{"compound": "Ti2NbMo3N6", "space_group": "R3", "system": "W substituting for Ti (site 1 of 2), 1 in 8", "method": "r2SCAN+SOC", "remark": "doubtful", "ΔE_sub [eV]": 2.9}
{"compound": "S2TeZn3", "space_group": "R3m, #160", "system": "aluminum dopant on a zinc site (Al_{Zn}) (next to 3 S and 1 Te), 1 in 12", "method": "WC", "remark": "doubtful: it includes the strain energy of another functional's geometry", "ΔE_sub [eV]": 0.8}
{"compound": "AuInSn", "space_group": "Cm, #8", "system": "zinc dopant on an indium site (Zn_{In}) (site 2 of 4), 1 in 12", "method": "DFT (PBEsol)", "ΔE_sub [eV]": 0.3}
{"compound": "In3La3Pt2Rh", "space_group": "P31m, #157", "system": "lead dopant on an indium site (Pb_{In}), 1 in 9", "method": "DFT (r2SCAN)", "ΔE_sub [eV]": 0.1}